Simulation summary

At the DFT-r2SCAN level, NiPt₂Ti (P4/mmm) shows an average QTAIM charge of Ti of 1.64 e, an average QTAIM charge of Ni of 0.04 e and an average QTAIM charge of Pt of -0.84 e.

According to DFT-r2SCAN, HfS₈Ti₄ (R3̄m) has an average QTAIM charge of Hf of 2.14 e, an average QTAIM charge of Ti of 1.74 e and an average QTAIM charge of S of -1.14 e.